r2SCAN meta-GGA gives Sc2Se in P63mc, no. 186 a density of states within about 0.2 eV of the Fermi level of 1.075 states/eV per atom.